First-principles data

The reaction Ga-O + HBr → Ga-Br + H-O of one molecule with one Ga-O bond in amorphous phase of InGaZnO4 (at one 2 Å bond picked for a low transition state, with the attacked Ga bonded to 5 O, and the leaving O to 2 Ga and 2 In at angles of 93°, 100° and 121° to the bond) was studied in r2SCAN+rVV10 (remark: this method missed its lab check on reaction energies; a learned potential made the glass; other bonds change too; the search is unsure in glasses with a metal; the molecule falls apart with no barrier; the attacked bond doesn't fully break; includes a lasting rearrangement of the glass), where its ΔGr (T = 25 °C, pi = 1 bar for every gas) equals -0.04 eV, its ΔGr (T = 400 °C, pi = 1 bar for every gas) equals 0.56 eV and its ΔGr (T = 900 °C, pi = 1 bar for every gas) equals 1.34 eV.